Simulation summary

We ran the study of doping limits (r2SCAN+rVV10, against HSE06's band edges) on orthorhombic VCuCs₂Se₄ [No. 70] and found that its Fermi-level limit for hole doping, measured upward from the top of the valence band is -0.59 eV and its n-type Fermi-level limit below E_C is -0.26 eV.
When rhombohedral Sc₂LiKTe₄ [No. 166] is calculated with the study of doping limits (r2SCAN+rVV10, against HSE06's band edges), the Fermi-level limit for hole doping, measured upward from the top of the valence band is -0.07 eV and the n-type Fermi-level limit below E_C is -0.14 eV.
When monoclinic Mo₅Bi₁₄O₃₆ [No. 5] is calculated with the study of doping limits (r2SCAN, against HSE06's band edges), the Fermi-level limit for hole doping, measured upward from the top of the valence band is 1.65 eV.
When rhombohedral SrGeSF [No. 166] is calculated with the study of doping limits (r2SCAN, against HSE06's band edges), the Fermi-level limit for hole doping, measured upward from the top of the valence band is -0.63 eV and the n-type Fermi-level limit below E_C is 0.03 eV.
We ran the study of doping limits (r2SCAN, against HSE06's band edges) on tetragonal Zn₃MgO₄ [No. 115] and found that its Fermi-level limit for hole doping, measured upward from the top of the valence band is 0.17 eV and its n-type Fermi-level limit below E_C is -1.60 eV.
We ran the study of doping limits (r2SCAN, against HSE06's band edges) on trigonal Be₂SeS [No. 156] and found that its Fermi-level limit for hole doping, measured upward from the top of the valence band is -0.99 eV and its n-type Fermi-level limit below E_C is 1.13 eV.
We ran the study of doping limits (r2SCAN, against HSE06's band edges) on trigonal GaInTeO₆ [No. 150] and found that its Fermi-level limit for hole doping, measured upward from the top of the valence band is 1.65 eV and its n-type Fermi-level limit below E_C is -0.77 eV.
When tetragonal GeSi₉ [No. 82] is calculated with the study of doping limits (r2SCAN, against HSE06's band edges), the Fermi-level limit for hole doping, measured upward from the top of the valence band is -1.41 eV and the n-type Fermi-level limit below E_C is -1.32 eV.
We ran the study of doping limits (r2SCAN, against HSE06's band edges) on Ga(SeH)Se [Cc] and found that its Fermi-level limit for hole doping, measured upward from the top of the valence band is 0.60 eV, its n-type Fermi-level limit below E_C is 1.54 eV and its lower of the n-type and p-type doping limits is 0.60 eV.
We ran the study of doping limits (r2SCAN+rVV10, against HSE06's band edges) on orthorhombic Mg₃Cs₂S₄ [No. 72] and found that its Fermi-level limit for hole doping, measured upward from the top of the valence band is 0.86 eV and its n-type Fermi-level limit below E_C is 0.13 eV.
We ran the study of doping limits (r2SCAN+rVV10, against HSE06's band edges) on monoclinic GaLi₃GeSe₅ [No. 9] and found that its Fermi-level limit for hole doping, measured upward from the top of the valence band is 0.86 eV, its n-type Fermi-level limit below E_C is 0.88 eV and its lower of the n-type and p-type doping limits is 0.86 eV.
We ran the study of doping limits (r2SCAN, against HSE06's band edges) on orthorhombic In₂CdGeN₄ [No. 31] and found that its Fermi-level limit for hole doping, measured upward from the top of the valence band is 2.21 eV and its n-type Fermi-level limit below E_C is -1.68 eV.
We ran the study of doping limits (r2SCAN, against HSE06's band edges) on tetragonal GaHg₂AgSe₄ [No. 82] and found that its Fermi-level limit for hole doping, measured upward from the top of the valence band is 0.36 eV and its n-type Fermi-level limit below E_C is -0.49 eV.
We ran the study of doping limits (r2SCAN, against HSE06's band edges) on tetragonal lead titanium oxide [No. 99] and found that its Fermi-level limit for hole doping, measured upward from the top of the valence band is 0.24 eV and its n-type Fermi-level limit below E_C is 0.54 eV.
We ran the study of doping limits (r2SCAN+rVV10, against HSE06's band edges) on orthorhombic ZnRb₂Se₂ [No. 72] and found that its Fermi-level limit for hole doping, measured upward from the top of the valence band is -0.08 eV and its n-type Fermi-level limit below E_C is 0.38 eV.
We ran the study of doping limits (r2SCAN, against HSE06's band edges) on wurtzite-derived Zn₂PN₃ and found that its Fermi-level limit for hole doping, measured upward from the top of the valence band is 0.46 eV and its n-type Fermi-level limit below E_C is 0.73 eV.
We ran the study of doping limits (r2SCAN+rVV10, against HSE06's band edges) on orthorhombic antimony(III) selenide (Sb₂Se₃) [No. 62] and found that its Fermi-level limit for hole doping, measured upward from the top of the valence band is 0.09 eV and its n-type Fermi-level limit below E_C is 0.33 eV.
When tetragonal calcium lanthanum sulphide (CaLa₂S₄) [No. 122] is calculated with the study of doping limits (r2SCAN, against HSE06's band edges), the Fermi-level limit for hole doping, measured upward from the top of the valence band is 1.51 eV and the n-type Fermi-level limit below E_C is 0.05 eV.
We ran the study of doping limits (r2SCAN, against HSE06's band edges) on orthorhombic ZnCdSeS [No. 33] and found that its Fermi-level limit for hole doping, measured upward from the top of the valence band is -0.31 eV, its n-type Fermi-level limit below E_C is -0.45 eV and its max(n-type doping limit below CBM, p-type doping limit above VBM) is -0.31 eV.
We ran the study of doping limits (r2SCAN, against HSE06's band edges) on orthorhombic Li₂GeSe₃ [No. 36] and found that its Fermi-level limit for hole doping, measured upward from the top of the valence band is 0.81 eV, its n-type Fermi-level limit below E_C is 0.59 eV and its lower of the n-type and p-type doping limits is 0.59 eV.
When chalcopyrite-type zinc silicon diphosphide is calculated with the study of doping limits (r2SCAN, against HSE06's band edges), the Fermi-level limit for hole doping, measured upward from the top of the valence band is -0.07 eV, the n-type Fermi-level limit below E_C is -0.06 eV and the max(n-type doping limit below CBM, p-type doping limit above VBM) is -0.06 eV.
We ran the study of doping limits (r2SCAN, against HSE06's band edges) on orthorhombic Lu₂O₂Te [No. 62] and found that its Fermi-level limit for hole doping, measured upward from the top of the valence band is -0.77 eV and its n-type Fermi-level limit below E_C is -0.39 eV.
We ran the study of doping limits (r2SCAN, against HSE06's band edges) on tetragonal Mg₂OTe [No. 129] and found that its Fermi-level limit for hole doping, measured upward from the top of the valence band is 0.06 eV and its n-type Fermi-level limit below E_C is 0.21 eV.
When tetragonal Sr₄As₂O [No. 139] is calculated with the study of doping limits (r2SCAN, against HSE06's band edges), the Fermi-level limit for hole doping, measured upward from the top of the valence band is -0.18 eV and the n-type Fermi-level limit below E_C is -0.40 eV.